In2ScAg3 (P4/mmm, No. 123) by GGA-PBEsol → volume per atom 19.6 Å³/atom
SrAgO2 (C2/m), Au substituting for Ag (10-fold site), 1 in 6 by optB88-vdW (remark: doubtful: it includes the strain energy of another functional's geometry) → energy of substitution 0.13 eV
V4InC2As (P-6m2, No. 187) by LDA → DOS near E_F (about ±0.4 eV) 0.643 states/eV per atom
SrCaNCl (R3m, No. 160) by HISS (remark: doubtful) → directionally averaged hole effective mass (harmonic mean) 2.796 m₀
ZrNb2MoN4 (P3m1, No. 156), V_N× (next to 3 Mo and 3 Nb), 32-atom supercell by r²SCAN → DOS near E_F (about ±0.4 eV) 0.414 states/eV per atom
C3NH5Br (P-1), sheet, 1 layer by r2SCAN+D3(BJ) → ionization potential 7.09 eV
Ta3WRu2 (P4/mmm, No. 123) by HSE → DOS near E_F (about ±0.2 eV) 0.495 states/eV per atom
K2HOBr(010) surface (P21/m, No. 11), slab thickness = 6.3 Å by GGA-PBEsol → theoretical minimum vertical band gap 3.063 eV
Mn2Zr2CGe2 (I4/mmm, No. 139) by HSE → theoretical band gap 0.00 eV
KCuCl2 (R-3m), (11-20) surface, 9.7 Å film by HSE (remark: doubtful: it includes the strain energy of another functional's geometry) → specific surface energy 0.10 J/m²
Ti3Ir2Zn3(10-10) surface (P-62m, No. 189), slab thickness = 18.1 Å by HSE → theoretical band gap 0.00 eV
SrPb4Se2S3 (Immm, No. 71) by HSE → avg. distance from S to its 6 NNs 3.017 Å